{"formula": "4H-SiC", "sg": "P63mc", "case": "Fe on C's site, 4H polytype, quasi-cubic (k) C site, neutral, Fe relaxed off the site, like an interstitial beside a vacancy, averaged over directions", "xc": "r2SCAN + T-matrix and Boltzmann transport", "remark": "this method missed its lab check", "lattice heat conductivity for 1 × 10¹⁷ defects per cubic centimetre at room temperature [W/(m·K)]": 426, "κL at room temperature with 1 × 10¹⁸ defects/cm³ [W/(m·K)]": 402, "lattice thermal conductivity κl (300 K, 1e19 defects/cm³) [W/(m·K)]": 302, "κph (T = 300 K, N_def = 1 × 10²⁰ cm⁻³) [W/(m·K)]": 151}